Compound & Case & Theory & Remark & Result \\
\hline
gas-phase dissociative electron attachment e⁻ + TiF4(PMe3) → TiF3(PMe3)⁻ + F & - & PBE0-D3(BJ)//ωB97X-D3(BJ) & not checked against measurements & thermochemical threshold E$_{th}$(0 K) 4.92 eV \\
gas-phase reaction SCl2 → SCl + Cl & - & a collision-limit estimate on ωB97M(2)//PBE0-D3(BJ) & not checked against measurements & common logarithm of an upper bound on the high-pressure-limit rate constant in s⁻¹ at 200 °C -11.5; common logarithm of an upper bound on the high-pressure-limit rate constant in s⁻¹ at 300 °C -6.7; common logarithm of an upper bound on the high-pressure-limit rate constant in s⁻¹ at 400 °C -3.3 \\
carbon impurity at the Σ5 (310)[001] symmetric tilt boundary in fcc copper & interstitial dopant, areal concentration 1.24×10¹⁸ m⁻² & r2SCAN meta-GGA & - & minimum C-Cu distance 1.95 angstrom; net atomic charge of the C solute from Bader analysis -1.06 e; dilation normal to the GB plane relative to the clean GB 0.07 angstrom \\
gas-phase dissociation RhMe(CO)3 → RhMe(CO)2 + CO & - & PBE0-D3(BJ)//ωB97X-D3(BJ) & not checked against measurements & bond strength (BDE, 0 K) 1.55 eV \\